Rb2AgScF6 (space group Fm-3m) / r2SCAN / volume per atom: 17.1 Å^3/atom
YAlGeO5 (space group Pbam) / HSE06 / calculated band-gap energy: 5.95 eV
Y3Sb5O12 (space group I-43m) / HSE06 / net magnetic moment μ: 0.00 μB per atom
Cd4OS3 (space group P-43m), temperature: 300, grain: 20, mass of: S, mass: 79.0 / Boltzmann equation in the hybrid HSE06, with S's mass set to 79 / direction-averaged κ_L (20 nm grains, 300 K, HSE06 phonon BTE, one element's mass modified): 1.66 W/(m·K)